formula & symmetry & lab value & functional & result \\
\hline
K2O2 & Cmce & - & r²SCAN & K-projected mean phonon frequency 143 1/cm; O-projected mean phonon frequency 327 1/cm \\
CuF3 & Im-3 & - & r²SCAN & Cu-projected mean phonon frequency 286 1/cm; F-projected mean phonon frequency 313 1/cm \\
AgInTeS & No. 9 & - & r2SCAN+rVV10 & Ag-projected mean phonon frequency 73 1/cm; In-projected mean phonon frequency 118 1/cm; Te-projected mean phonon frequency 109 1/cm; S-projected mean phonon frequency 244 1/cm \\
Sr4Mg6F19 & I23 & - & r²SCAN & average phonon frequency ⟨ω⟩ 261 1/cm; first-moment Debye temperature 501 K; width of the widest forbidden frequency range between phonon bands 10 1/cm; vibrational energy at 0 K 48.6 meV/atom; gravimetric heat capacity at constant volume (298 K) 0.724 J/g·K \\
CaCuAs & No. 194 & - & r²SCAN & Ca-projected mean phonon frequency 167 1/cm; Cu-projected mean phonon frequency 143 1/cm; As-projected mean phonon frequency 156 1/cm \\
HfH2Te & No. 160 & - & r²SCAN & Hf-projected mean phonon frequency 124 1/cm; H-projected mean phonon frequency 947 1/cm; Te-projected mean phonon frequency 141 1/cm \\
K3ZrIr2O9 & No. 194 & - & r²SCAN & K-projected mean phonon frequency 133 1/cm; Zr-projected mean phonon frequency 191 1/cm; Ir-projected mean phonon frequency 198 1/cm; O-projected mean phonon frequency 409 1/cm \\
NaBS2O8 & No. 13 & - & r²SCAN & Na-projected mean phonon frequency 158 1/cm; B-projected mean phonon frequency 826 1/cm; S-projected mean phonon frequency 693 1/cm; O-projected mean phonon frequency 548 1/cm \\
Ni2SiO4 olivine & - & - & r2SCAN+U & Ni-projected mean phonon frequency 223 1/cm; Si-projected mean phonon frequency 579 1/cm; O-projected mean phonon frequency 507 1/cm \\
CuZnRhF6 & No. 102 & - & r²SCAN & Cu-projected mean phonon frequency 151 1/cm; Zn-projected mean phonon frequency 177 1/cm; Rh-projected mean phonon frequency 237 1/cm; F-projected mean phonon frequency 284 1/cm \\
Na3Co(CO3)2Cl & Fd-3 & - & r2SCAN+U & Na-projected mean phonon frequency 185 1/cm; Co-projected mean phonon frequency 199 1/cm; C-projected mean phonon frequency 1007 1/cm; O-projected mean phonon frequency 508 1/cm; Cl-projected mean phonon frequency 130 1/cm \\
K4SnTe2Se2 & Pnma & - & r2SCAN+rVV10 & K-projected mean phonon frequency 101 1/cm; Sn-projected mean phonon frequency 143 1/cm; Te-projected mean phonon frequency 78 1/cm; Se-projected mean phonon frequency 116 1/cm \\
SrB6 & Pm-3m & Debye temperature 889 K & r²SCAN & average phonon frequency ⟨ω⟩ 614 1/cm; first-moment Debye temperature 1178 K; width of the widest forbidden frequency range between phonon bands 115 1/cm; vibrational energy at 0 K 114.2 meV/atom; gravimetric heat capacity at constant volume (298 K) 0.608 J/g·K \\
antiperovskite Sr3SbN & No. 221 & - & r2SCAN+rVV10 & Sr-projected mean phonon frequency 111 1/cm; Sb-projected mean phonon frequency 85 1/cm; N-projected mean phonon frequency 339 1/cm \\
RbCuC2 & P42/mmc & - & r²SCAN & Rb-projected mean phonon frequency 65 1/cm; Cu-projected mean phonon frequency 162 1/cm; C-projected mean phonon frequency 625 1/cm \\
K3NdAs2S8 & No. 15 & - & r2SCAN+rVV10 & K-projected mean phonon frequency 99 1/cm; Nd-projected mean phonon frequency 109 1/cm; As-projected mean phonon frequency 226 1/cm; S-projected mean phonon frequency 222 1/cm \\
Bi3Ga5O12 & Ia-3d & - & r²SCAN & Bi-projected mean phonon frequency 94 1/cm; Ga-projected mean phonon frequency 238 1/cm; O-projected mean phonon frequency 418 1/cm \\
SrGeIrO6 & No. 163 & - & r²SCAN & Sr-projected mean phonon frequency 127 1/cm; Ge-projected mean phonon frequency 259 1/cm; Ir-projected mean phonon frequency 201 1/cm; O-projected mean phonon frequency 466 1/cm \\
BaCaZnP2 & Cmc21 & - & r2SCAN+rVV10 & Ba-projected mean phonon frequency 88 1/cm; Ca-projected mean phonon frequency 166 1/cm; Zn-projected mean phonon frequency 145 1/cm; P-projected mean phonon frequency 228 1/cm \\
Ag3PtF7 & Cm & - & r²SCAN & Ag-projected mean phonon frequency 85 1/cm; Pt-projected mean phonon frequency 188 1/cm; F-projected mean phonon frequency 291 1/cm \\
CaBi2SnO8 & No. 65 & - & r²SCAN & average phonon frequency ⟨ω⟩ 332 1/cm; first-moment Debye temperature 637 K; width of the widest forbidden frequency range between phonon bands 41 1/cm; vibrational energy at 0 K 61.8 meV/atom; gravimetric heat capacity at constant volume (298 K) 0.334 J/g·K \\
CdInAsS & R3m & - & r2SCAN+rVV10 & Cd-projected mean phonon frequency 95 1/cm; In-projected mean phonon frequency 126 1/cm; As-projected mean phonon frequency 176 1/cm; S-projected mean phonon frequency 236 1/cm \\
TlSbF4 & No. 14 & - & r²SCAN & Tl-projected mean phonon frequency 42 1/cm; Sb-projected mean phonon frequency 155 1/cm; F-projected mean phonon frequency 242 1/cm \\
InP2S6 & No. 146 & - & r2SCAN+rVV10 & In-projected mean phonon frequency 100 1/cm; P-projected mean phonon frequency 367 1/cm; S-projected mean phonon frequency 231 1/cm \\